We ran r²SCAN on substitutional H on an O site (H_O) in low-density amorphous InGaZnO$_{4}$ (5.24 g/cm³) (Zn–H–Ga bridge in charge state -1, Zn–H 1.65 Å, H–Ga 1.96 Å, min. H···O separation 2.52 Å) (remark: a learned potential made the glass; this method's wavenumbers just missed their lab check) and found that its largest harmonic wavenumber of the hydrogen vibrations is 1453 cm⁻¹ and its Bader charge of the hydrogen atom is -0.48 e.